{"compound": "Hf3Pd2", "space_group": "I4/mmm, no. 139", "method": "r²SCAN", "density of states within about 0.4 eV of the Fermi energy [states/eV per atom]": 0.808, "highest Γ-point phonon frequency of the simulation cell [cm⁻¹]": 159.2}
{"compound": "ordered Y2Se2.5S0.5", "space_group": "P-1, no. 2", "method": "HSE06", "calculated energy band gap [eV]": 1.9}
{"compound": "SnTi3C2Ge2", "space_group": "Pmm2, no. 25", "method": "SevenNet-0 (machine-learned potential)", "remark": "doubtful: it relaxed to a cell whose proportions differ from the given one's by over 8%", "formation energy from the elements [eV atom⁻¹]": 0.1}
{"compound": "SiO2", "space_group": "I-4, no. 82", "method": "HSE06", "lattice parameter along the a axis [Å]": 8.789, "cell length c [Å]": 5.064, "density [g cm⁻³]": 2.040, "average nearest-neighbor distance ⟨d_NN⟩ [Å]": 1.608, "average bond length from Si to its 4 closest atoms [Å]": 1.609, "measured": "SiO2 (amorphous, fused quartz glass): density 2.2 g/cm³ (293 K)"}